DFT results

- exchange reaction CuCl(g) + AlH$_3$(g) → CuH(g) + AlH$_2$Cl(g): r2SCAN-D4//ωB97X-D3(BJ) (remark: not checked against measurements) enthalpy change of the reaction at 298 K -55.8 kJ mol⁻¹
- the gas-phase reaction Ir(acac)(cod) → Ir(acac) + cod, acac: acetylacetonate, cod: 1,5-cyclooctadiene: optB88-vdW//PBE0-D3(BJ) (remark: not checked against measurements) reaction enthalpy Δ$_r$H at T = 298 K 456.0 kJ mol⁻¹
- gas-phase reaction Ca(OtBu)2 → Ca(OH)(OtBu) + Me2C=CH2: r2SCAN-D4//PBE0-D3(BJ) (remark: not checked against measurements) reaction enthalpy ΔH$_r$ at T = 298 K 66.1 kJ mol⁻¹
- RhH(CO)$_4$ + CH$_3$OH → Rh(CH$_3$O)(CO)$_4$ + H$_2$ (gas-phase protonolysis): PBE0-D3(BJ)//ωB97X-D3(BJ) (remark: the same calculation in ωB97M-V missed its lab check on transition metals' reaction enthalpies) enthalpy change of the reaction at 298 K 109.9 kJ mol⁻¹
- gas-phase reaction Al(CH3CH(CH3)O)(C2H5)2 → AlH(CH3CH(CH3)O)(C2H5) + C2H4: CCSD(T)//PBE0-D3(BJ) (remark: the same calculation in ωB97M-V missed its lab check) reaction enthalpy Δ$_r$H at T = 298 K 115.2 kJ mol⁻¹
- gas-phase reaction V(OMe)4 + NH3 → V(NH2)(OMe)3 + MeOH: ωB97M(2)//PBE0-D3(BJ) (remark: not checked against measurements) reaction enthalpy ΔH$_r$ at T = 298 K 48.6 kJ mol⁻¹
- gas-phase protolysis Si(CH3)3(N(CH3)2) + HI → SiI(CH3)2(N(CH3)2) + CH4: CCSD(T)//ωB97X-D3(BJ) enthalpy change of the reaction at 298 K -111.1 kJ mol⁻¹
- gas-phase reaction Hf(N(CH3)2)4 + cyclo[NHSiH2NHSiH2] → Hf(NHSiH2NHSiH2N(CH3)2)(N(CH3)2)3, second reactant: a molecular model of a silazane ring of two Si; surface modeled: silicon nitride: PW6B95-D3(BJ)//ωB97X-D3(BJ) (remark: not checked against measurements; the new group bends back onto the metal, which a surface may not allow; a structure keeps a stray imaginary mode; the bond is only partly broken in the product) enthalpy change of the reaction at 298 K -130.4 kJ mol⁻¹
- gas-phase reaction InH2(NiPr2) → InH2(NHiPr) + propene: ωB97M(2)//PBE0-D3(BJ) (remark: not checked against measurements) reaction enthalpy ΔH$_r$ at T = 298 K 67.7 kJ mol⁻¹
- gas-phase reaction Zr(NHiPr)(NMe2)3 → Zr(NH2)(NMe2)3 + propene: CCSD(T)//PBE0-D3(BJ) (remark: not checked against measurements) reaction enthalpy ΔH$_r$ at T = 298 K 70.0 kJ mol⁻¹
- the gas-phase reaction Al(CH3CH(CH2)CH3)2(CH3) → AlH(CH3CH(CH2)CH3)(CH3) + CH3C(CH2)CH3: r2SCAN+rVV10//PBE0-D3(BJ) (remark: the same calculation in ωB97M-V missed its lab check) reaction enthalpy Δ$_r$H at T = 298 K 107.0 kJ mol⁻¹
- gas-phase protolysis Ni(acac)2 + N2H4 → Ni(NH2NH)(acac) + Hacac, Hacac: acetylacetone (enol), acac: acetylacetonate: r2SCAN-D4//ωB97X-D3(BJ) (ωB97X-V for some structures) (remark: the same calculation in ωB97M-V missed its lab check on transition metals' reaction enthalpies; a ground state's spin is unsure) enthalpy change of the reaction at 298 K 43.4 kJ mol⁻¹